hexagonal close-packed zinc (uniaxially strained by +1% along [0001]) was studied in PET-OMat-S (machine-learned potential) (remark: doubtful: it relaxed to a cell whose proportions differ from the given one's by over 8%), where its E_strain equals 0.054 meV per atom and its uniaxial stress (tension positive) equals 0.127 GPa.
Within PBE, an ultrathin sheet of W2Se3Te (uniaxially strained in-plane by +1.5%, normal to a shortest lattice vector) is found to have an E_strain of 2.305 meV per atom and a uniaxial membrane stress (negative in compression) of 1.517 N/m.
Sn2SeTe (space group Amm2) ((001) in-plane biaxial strain of -1.5%) was studied in rev-vdW-DF2, where its E_strain equals 5.386 meV per atom and its mean biaxial stress (tension positive) equals -1.929 GPa.
Within AM05, Cd3MgO4 (space group P3m1) (under uniaxial strain of +1% in the [0001] direction, other dimensions fixed) is found to have an E_strain of 0.627 meV per atom and a uniaxial stress (tension positive) of 1.488 GPa.